formula	symmetry	system	method	size of cubic forces relative to harmonic forces in per cent for classical thermal motion	four-phonon scattering as a percentage of all scattering of heat-carrying phonons	percentage contribution of tunneling to thermal conductivity
BaAlSiH	P3m1	at 600 K	r²SCAN	28	10	2
ZnAlAsSe	R3m	calculated at 600 K	r²SCAN	25	20	1
Cs2IrTe3O12	C2/m	at 600 K	r²SCAN	21	24	27
Hf2Se3S	Pmn21	calculated at 600 K	r2SCAN+rVV10	24	13	4
magnesium tantalate (MgTa2O6)	P321	calculated at 300 K	r²SCAN	14	4	8
Gd2WO6	P212121	calculated at 300 K	r²SCAN	15	4	12
AlCrW2O8	P2/c	at 300 K	r2SCAN+U	14	3	4
changchengite (BiIrS)	-	calculated at 600 K	r²SCAN	18	10	1
MgZnTe2	Cm	calculated at 300 K	r2SCAN+rVV10	22	19	1
gamma-erbium disilicate	-	calculated at 300 K	r²SCAN	13	9	5
Hg2SnSiP4	I-4	calculated at 300 K	r²SCAN	18	25	3
CsRbAuSb	P21/m	at 300 K	r2SCAN+rVV10	29	14	16
ErMoO4F	P21/c	at 600 K	r²SCAN	20	26	33
MnRh2S4	Fd-3m	calculated at 600 K	r²SCAN	21	8	2
CaCo(CO3)2	R-3	at 300 K	r2SCAN+U	13	11	6
BiPtSbO6	P-31c	at 300 K	r²SCAN	13	8	4